DFT results

RPA@r2SCAN gives Co2AlSiGe (space group Cm) a ΔE_mix vs. P-3m1 Co2AlSi2 and P-3m1 Co2AlGe2 of 4.368 meV per atom.